orthorhombic Sc₃ZnAl₇Ge in Cmcm by DFT (r2SCAN) → r2SCAN electron-phonon resistivity at 300 K in the lowest-resistivity direction 11.06 μΩ cm
cubic Dy₂RhCu in Fm3̄m by DFT (r2SCAN) → r2SCAN electron-phonon resistivity at 300 K in the lowest-resistivity direction 15.96 μΩ cm, maximum-to-minimum directional resistivity ratio from the r²SCAN functional 1.00, Ziman resistivity ρ_e-ph at T = 77 K (r²SCAN) 3.34 μΩ cm, temperature coefficient of the phonon-limited resistivity at 300 K in r2SCAN 0.344 % per K, r2SCAN Drude scattering time τ at 300 K 9.6 fs, ħω_p (r²SCAN) 5.65 eV